First-principles data

Within r²SCAN, Mg_Si in alpha-quartz SiO2 (#154) (net spin 1 μB at charge -1 and 0 μB at charge -2) (remark: such energies were too low in their lab check) is found to have a vertical photoluminescence energy for electron capture at charge -1 of 3.47 eV, an E_abs for electron photoemission to the conduction band from q = -2 (vertical) of 4.81 eV, a vertical photoluminescence energy for hole capture at charge -2 of 1.79 eV and a Franck-Condon photoionization energy for hole release from charge -1 of 3.14 eV.

Within HISS, Sn_Si in beta-Si3N4 (#176) (net spin 1 μB at charge -1 and 0 μB at charge -2) (remark: one charge is never the lowest (negative U); it has rearranged away from the named sites) is found to have a total mass-weighted distortion ΔQ (-1/-2) of 15.48 amu^½ Å and a peak atomic displacement for the -1/-2 charge-state pair of 1.38 Å.

Within r²SCAN, interstitial H near the interface of amorphous Al2O3 on amorphous In3GaZn2O8 (2.3 Å into the amorphous Al2O3 from interface 1, bonded to 1 O at charge +1, bonded to 1 Ga + 1 In at charge -1) (remark: one site in one model; one charge is only metastable; its depth differs with its charge; the same calculation in HSE06 missed its lab check) is found to have a Fermi level above the amorphous In3GaZn2O8 VBM at which charge states +1 and -1 have equal formation energy of 2.36 eV.

Within LDA, titanium-doped Hf0.5Zr0.5O2 in the polar Pca2_1 phase, Ti on 6.25% of cation sites ((111) film at +1% biaxial strain, one quasi-random Hf15Zr15Ti2O64 cell, single domain, axis 1 the long one and 3 along the polarization as counted from fluorite) (remark: not checked against measurements) is found to have an elastic tensor component C11 of 348 GPa, an elastic tensor component C22 of 387 GPa, an elastic tensor component C33 of 376 GPa, an elastic tensor component C23 of 121 GPa, an elastic tensor component C13 of 98 GPa and an elastic tensor component C12 of 131 GPa.

monolayer SnTe (SnS type) (at -4% biaxial strain, relaxed from a polar start) was studied in PBEsol with spin-orbit coupling (remark: not checked against measurements; it has no polar well), where its computed bandgap equals 0.15 eV.

Within HSE06, a single Cl-for-O substitution in an amorphous oxide with cation composition In:Ga:Zn = 2:2:1 (mean over sites, Fermi level at the conduction band minimum, against ½Cl2 and ½O2) (remark: a learned potential made the glass; not checked against measurements; some of its traps are shallow in r2SCAN, and may ionise in a larger cell) is found to have a charged-state formation energy (q = -1) of 3.22 eV.

isolated Zr atom on substrate-free 1H-MoS2 single layer with a through-thickness S divacancy, one S atom missing from each face at the same lateral site was studied in RPBE on r2SCAN+rVV10 geometries (remark: the same calculation in r2SCAN+rVV10 missed its lab check), where its binding energy at the most stable site, relative to the free atom (positive = bound) equals 5.54 eV, its ΔETS for atom permeation, referenced to the gas-phase atom equals -1.25 eV, its energy at the global minimum site vs. adatom on the pristine sheet equals -3.02 eV and its transition-state energy for passing through the sheet, relative to an adatom on the pristine sheet equals 1.27 eV.

the aqueous cleavage of the Si-Ge bond of Si(GeH3)F2-GeH3 (a cluster model of SiGe) by HF2⁻ (3 further explicit waters, etchant at 1 mol/L, associative path) was studied in LC-ωPBE-D3(BJ)/SMD//B3LYP-D4 (remark: this method missed its lab check), where its G_rel of the reactant complex (RC) at 25 °C, with the infinitely separated reactants set to zero equals 26.9 kJ/mol, its ΔG for forming the first intermediate, an adduct, from the separate reactants at 25 °C equals 9.9 kJ/mol, its Gibbs free energy of TS2 (Si–F bond formation with H transfer) relative to the separated reactants at 25 °C equals 42.7 kJ/mol, its ΔG of the second intermediate vs. separated reactants (adduct, 25 °C) equals 29.2 kJ/mol, its Gibbs energy ΔG of the Si–Ge bond-breaking transition state TS3 at 25 °C referenced to infinitely separated reactants equals 63.6 kJ/mol and its relative Gibbs energy of IM3 at 25 °C (bond broken, new group bound to the center, separated reactants = 0) equals 25.2 kJ/mol.

Within dielectric-dependent r2SCAN hybrid on r2SCAN geometries, the threading screw dislocation (TSD) in ZnO (#186) (Burgers vector [0001], line along [0001], lowest core structure found, dipole array with cores 19 Å apart) (remark: not checked against measurements; the double 6 ring is named only for its starting structure) is found to have a line energy of the dislocation, sum of core energy and elastic strain energy of 1.859 eV/Å.

Within PBEsol, As_N in wurtzite AlN (#186) (neutral) is found to have an As–Al interatomic distance (3 closest Al neighbours) of 2.22 Å, an As–Al stretching force constant for the 3 nearest Al neighbors of 14.0 eV/Å², a distance between As and its 4th closest Al neighbour of 2.27 Å and a k_stretch(As–Al) for the 4th nearest Al of 10.8 eV/Å².

Within HSE06-D3(BJ)//r2SCAN+rVV10, the reaction Mg(acac)* + F* + Sn(acac)2(g) → Mg(acac)2* + SnF(acac)(g) at a top Mg atom (originally bonded to 5 F) on (110)-oriented MgF2 surface (1.58 nm² cell) (remark: not checked against measurements; a state may be metastable) is found to have a reaction energy of the ligand's uptake of -0.01 eV.

Within HSE06 on r2SCAN+rVV10 geometries, Mg-Ta co-doped h-BN-like AlN (16.7% Mg, 8.33% Ta of cation sites), constrained to be planar (clamped to the wurtzite phase's (0001) plane at -1% biaxial strain, one quasi-random Al36Mg8Ta4N48 cell) (remark: not checked against measurements) is found to have an energy relative to the wurtzite film of 393.3 meV per formula unit.